According to GGA-PBEsol, Hf3Zr2VN6 in P3m1 has a volume of 11 Å³/atom. According to PBEsol+D3, CaZnAs in C2/m has a mean electron mass of 0.39 m_e. According to SevenNet-l3i5 (machine-learned potential), Hg6Se4TeS in C222 has a lowest optical phonon at the zone centre (negative if imaginary) of 15.79 cm⁻¹. According to optB88-vdW, Ca2ZnNSb in P2_1/m (under biaxial strain of +1% in the (100) plane, other dimensions fixed) has an energy relative to the unstrained cell of 1.800 meV/atom and a mean in-plane stress, positive in tension of 1.269 GPa. At the AM05 level, Hf3Ta2WN6 in P3m1 shows a density of states within about 0.4 eV of the Fermi level of 0.323 states/eV per atom. According to MACE-MPA-0 (machine-learned potential), Sc4GeTe3 in Pm-3m has a volume of 24 Å³/atom. At the HSE level, NpPd2Si2 in I4/mmm (+3.6% biaxial strain in the (110) plane) (remark: not the ground state) shows a calculated band gap of 0.0 eV. According to r²SCAN, TaV3Pd4 in Pmm2 has a density of 10.67 g/cm³ and a mean distance to the nearest neighbour of 2.596 Å. According to rev-vdW-DF2, H2Ca2O3 in P-3m1 has a volume of 12 Å³/atom. At the GGA-PBEsol level, Hf3ZrSi2Te2 in P3m1 shows an energy of formation of -0.8 eV/atom. At the PBEsol+SOC level, BaCoC2O6 in R-3m shows a net moment of 0.3 μB/atom. At the r²SCAN level, Ag2MgI4 in Cmmm shows an elastic Debye temperature of 141.2 K.